DFT results

BaSrZrTiO6 (Pmm2, no. 25) by GW (G₀W₀@PBE) => theoretical band-gap energy 3.83 eV
ordered Hf0.5Ti0.5O2 (P4/nbm, no. 125) by HSE => theoretical band-gap energy 4.72 eV [lab value: Hf0.5Ti0.5O2 (orthorhombic, Pbcn): optical gap = 3.42 eV (film, as deposited, indirect allowed transition, XPS Hf:Ti 0.48:0.52, optical absorption)]